{"formula": "CoRh6Ir5", "sg": "Immm", "xc": "r2SCAN meta-GGA", "states at Fermi level with spin-orbit coupling [per eV per atom]": 1.04, "cohesive energy with spin-orbit coupling [eV/atom]": 5.69}